DFT results

At the optB88-vdW//r²SCAN+rVV10 level, the reaction TiCl4 → TiCl4* (between the inhibitors) at a full inhibitor layer of butanethiol (bound by BuSH → C4H9S* + ½ H2; 5.7 per nm²), less one molecule per cell, on clean ruthenium (0001) surface (1.57 nm² cell) (remark: not checked against measurements; the inhibitors move aside, over an unknown barrier) shows a reaction energy (from the separated reactants to the adsorbed products) of -1.75 eV.